Crystal	Space group	System	Functional	Remark	Mean electron mass [m_e]
PtZrSnSTe4Se	Cm, monoclinic	-	r²SCAN	doubtful: the gap is so narrow that the bands may be inverted	0.86
BiSF	Pnma, orthorhombic	-	r²SCAN+D3(BJ)	-	0.49
Cs5HF4	I4/m, tetragonal	-	r²SCAN	doubtful	0.65
ThSe2Cl2	C2/m, monoclinic	free-standing 2D crystal, 3L	rVV10	-	1.27
SnTeS4	C2/m	sheet, 3 layers	DFT-LDA	-	0.38
NaCrSe2	R3m	-	DFT-LDA	-	0.32
scandium molybdenum tungsten oxide (Sc4MoWO12)	Amm2, orthorhombic	-	r²SCAN	-	2.51
AlCuSTe	Cc, monoclinic	-	WC	doubtful	0.16
strontium scandate (SrSc2O4)	Cmcm, orthorhombic	-	r²SCAN	-	0.77
rhodium tin telluride (RhSnTe)	P21/c, monoclinic	-	r²SCAN+rVV10	doubtful: the gap is so narrow that the bands may be inverted	0.35
VCu3SeS3	R3m, rhombohedral	-	AM05	-	1.65
BaGeAs2	I-42d, tetragonal	-	r²SCAN	-	0.33
Bi6Se2S4Te3	Cm, monoclinic	-	rev-vdW-DF2	-	0.20
Zn4Be2TeSe5	Cm, monoclinic	-	GGA-PBEsol	-	0.13
Cs2BaCd2O4	C2/m	-	DFT-LDA	-	0.36
Sb4SiS8	F-43m	-	GGA-PBEsol	-	0.31
GaAlGe4Sb2	I-4, tetragonal	-	r²SCAN	doubtful: the gap is so narrow that the bands may be inverted	0.13
lithium lutetium sulfide (LiLuS2)	I41/amd, tetragonal	-	HSE	-	0.35
tricalcium divanadate (Ca3V2O8)	C2/m, monoclinic	-	GGA-PBEsol	-	1.92
francium nickel chloride (Fr2NiCl6)	Fm-3m, cubic	-	HSE	-	1.48
yttrium silver sulfide (YAgS2)	C2, monoclinic	-	GGA-PBEsol	-	0.45
strontium calcium germanide (SrCa3Ge2)	Pmc21, orthorhombic	-	GGA-PBEsol	-	0.19
aluminum gallium selenide (AlGaSe3)	Cc, monoclinic	-	r²SCAN	doubtful	0.28
FrRbK2Br2Cl2	P2/m	-	r²SCAN	-	0.40
Pt2IBr2Cl3	Cc	-	r²SCAN	-	0.68
rubidium chromium hydride (Rb3CrH6)	Fm-3m, cubic	-	GGA-PBEsol	-	0.67
Tl2MnCl2Br4	I4/mmm	-	GGA-PBEsol	-	0.51
GaTaO4	I41md	-	GGA-PBEsol	-	0.83
Mg2HgZnS4	P3m1	-	r²SCAN+SOC	-	0.21
magnesium tin selenide (Mg3SnSe4)	I-42m, tetragonal	-	HSE	doubtful	0.57
Tl2TeCl2Br4	C2/m	-	r²SCAN+rVV10	-	0.48
InSbTe3	Pnma, orthorhombic	free-standing 2D crystal, 2L	BEEF-vdW	-	0.32